* LaFe3Si2 (P6/mmm), -2.4% biaxial strain in the (0001) plane: rSCAN (remark: doubtful) strain energy Es 12.53 meV per atom
* PbBi2SnO6 (P4/mmm): DFT (PBEsol) formation energy -0.90 eV atom⁻¹
* Zr2NiAuIn (Cmmm), [001]–[010] shear strain: +2.4%: DFT (PBEsol) mean nearest-neighbour (NN) spacing 2.660 angstrom, shortest In nearest-neighbour distance 2.866 angstrom, largest In–ligand distance in the first coordination shell 3.375 angstrom
* zinc blende copper(I) bromide, (111) in-plane biaxial strain of +1%: GW (G₀W₀@PBE) computed bandgap 1.21 eV; vs experiment: unstrained CuBr (F-43m): band gap 2.94 eV (298 K)